Computed values

Task: estimate the rVV10 result for IrCo₃Te₈ [C2/m].
Answer: K0 53 GPa

Task: estimate the r2SCAN meta-GGA result for HfZr3Si8 [Cm].
Answer: mean density of states in a window of roughly ±0.4 eV centred on EF 0.268 states/eV per atom, polycrystalline shear modulus in the Voigt-Reuss-Hill approximation 99.35 GPa, E_VRH 237.8 GPa, formation energy referenced to the Cmcm phases of HfSi₂ and ZrSi₂ -0.021 meV per atom, νH 0.197 and aggregate compressional wave velocity VP 6.831 km s⁻¹

Q: What does WC give for a neutral Ta vacancy (13-fold site) in Ta₅Sb₄ [I4/m] (27-atom cell, Sb-rich) (remark: doubtful: it includes the strain energy of another functional's geometry)?
A: The E_form is 1.7 eV.

Q: What does optB88-vdW give for the (001) face of Ti₆Ru₅Ir [Immm] (19.4 Å film) (remark: doubtful: it includes the strain energy of another functional's geometry)?
A: The E_surf is 2.7 J/m^2.

Task: estimate the HSE06 hybrid DFT result for the (010) face of LuO₂ [C2/m] (5.3 Å film).
Answer: calculated lowest direct bandgap 3.365 eV

Q: What does r2SCAN meta-GGA give for a neutral Hf-on-Y antisite in YHfCo₄ [F4̄3m] (24-atom cell) (remark: doubtful: two programs disagree under PBEsol)?
A: The total spin magnetic moment of the cell is 15.44 μB.

Q: What does vdW-DF2 give for the (110) face of La₃Ag₂Zn [P4/mmm] (5.3 Å film)?
A: The work function φ is 3.2 eV.

Task: estimate the r2SCAN meta-GGA result for AgCu₂Al₃In [Amm2] (remark: doubtful: the cell and its end members may not have kept one structure).
Answer: formation energy referenced to the I4mm phases of AgCu₂Al₄ and AgCu₂In₄ 51.03 meV per atom

Q: What does HISS give for vacancy-ordered double perovskite Rb₂SnBr₆?
A: The average volume per atom is 35 Å^3/atom.

Task: estimate the MS-PBEl result for a neutral N vacancy (site 4 of 4) in Hf₄NbCN₄ [Cm] (30-atom cell).
Answer: mean density of states in a window of roughly ±0.4 eV centred on EF 0.321 states/eV per atom

Q: What does HSE03 give for the (100) face of W₃Al₈ [C2/m] (8.9 Å film)?
A: The mean density of states in a window of roughly ±0.2 eV centred on EF is 0.469 states/eV per atom.

Q: What does HSE06 hybrid DFT give for the (112̄0) face of Cr₂NbMoN₄ [P3m1] (4.2 Å film) (remark: doubtful: it includes the strain energy of another functional's geometry)?
A: The E_surf is 2.7 J/m^2.

Q: What does HSE06 hybrid DFT give for the (112̄0) face of La₅As₄Bi [R3̄m] (6.5 Å film)?
A: The calculated band-gap energy is 0.0 eV.

Task: estimate the DFT (PBEsol) result for the (112̄0) face of TlCdAsBr₆ [P312] (13.9 Å film).
Answer: electron affinity 3.9 eV

Q: What does r²SCAN+D4 give for a neutral Bi-on-Ga antisite in In₆GaBi [P4/mmm] (32-atom cell)?
A: The mean density of states in a window of roughly ±0.4 eV centred on EF is 0.473 states/eV per atom.

Q: What does DFT (PBEsol) give for NiAu₂Ag₃Pd₆In₃ [Cm]?
A: The average volume per atom is 16 Å^3/atom.

Q: What does r²SCAN+rVV10 give for a Mn-on-Fe substitution (site 1 of 4) in Fe₄Co₄PtNi [P4mm] (1 in 16)?
A: The mean density of states in a window of roughly ±0.4 eV centred on EF is 0.448 states/eV per atom, the degree of spin polarisation around EF is -42.12 %, the total spin magnetic moment of the cell is 80.64 μB and the highest spin magnetic moment among all atomic sites is 3.444 μB.

Q: What does r²SCAN+SOC give for a vanadium-on-Ta substitution in D022 TaAl₃ (1 in 9)?
A: The mean density of states in a window of roughly ±0.4 eV centred on EF is 0.172 states/eV per atom.

Task: estimate the HSE12 result for the (101̄1) face of RhCo₂Al₄ [R3̄m] (10.4 Å film).
Answer: mean density of states in a window of roughly ±0.2 eV centred on EF 0.239 states/eV per atom, degree of spin polarisation around EF -1.74 % and highest spin magnetic moment among all atomic sites 1.858 μB

Task: estimate the HSE06 hybrid DFT result for a neutral In vacancy (site 2 of 3) in In₃Ga₂Al₂Sb₇ [Cm] (42-atom cell).
Answer: calculated E_LUMO − E_HOMO 0.000 eV

Q: What does r²SCAN-L give for Ba₂BiI [R3̄m]?
A: The directionally averaged hole effective mass (harmonic mean) is 0.648 m0.

Task: estimate the DFT (PBEsol) result for neutral Ar at an interstitial site in Sc₈CS₄ [R3̄m] (26-atom cell).
Answer: mean density of states in a window of roughly ±0.4 eV centred on EF 0.521 states/eV per atom

Q: What does r2SCAN meta-GGA give for Sn substituting for Se in 2H-TaSe2 [P63/mmc] (1 in 16) (remark: doubtful: the cells may differ in a second way, such as a distortion that only some of them made, so their differences needn't come from the stated change)?
A: The mean density of states in a window of roughly ±0.4 eV centred on EF is 0.534 states/eV per atom.

Q: What does vdW-DF give for WSeTe [C2/m] (remark: doubtful: it includes the strain energy of another functional's geometry)?
A: The formation energy is -0.1 eV/atom.

Q: What does HSE06 hybrid DFT give for the (100) face of Ba₂MgAsSb [Cmc2₁] (9.5 Å film)?
A: The E_surf is 0.7 J/m^2.

Q: What does HSE06 hybrid DFT give for Nb₂WSi₆ [C222]?
A: The formation energy is -0.5 eV/atom.

Task: estimate the SevenNet-0 (machine-learned potential) result for ZrCoBC [P4/nmm].
Answer: single-crystal elastic constant C44 48.33 GPa, νH 0.364, aggregate compressional wave velocity VP 6.931 km s⁻¹, polycrystalline transverse sound velocity 3.205 km s⁻¹ and Debye temperature (elastic) 486.0 K

Q: What does HSE06 hybrid DFT give for Bi substituting for Sn (site 1 of 2) in a sheet of Sn3Se4 (1 in 12) (remark: doubtful: the cells may differ in a second way, such as a distortion that only some of them made, so their differences needn't come from the stated change)?
A: The work function φ is 5.2 eV.

Q: What does r²SCAN+rVV10 give for W₃S₂ [I4/mmm]?
A: The mean density of states in a window of roughly ±0.4 eV centred on EF is 0.692 states/eV per atom.

Task: estimate the HSE06 hybrid DFT result for neutral interstitial F in Fr₂LiAlF₆ [P3̄m1] (30-atom cell).
Answer: displacement d_max of the most displaced host atom 0.246 Å

Task: estimate the r2SCAN meta-GGA result for a (010) film of CaNiAl (about 8 Å thick (on the ordered crystal's own axes)).
Answer: work function φ 3.0 eV

Task: estimate the HSE06 hybrid DFT result for the (010) face of Mg₂Zn₃S₄Se [Cm] (5.9 Å film).
Answer: calculated lowest direct bandgap 3.686 eV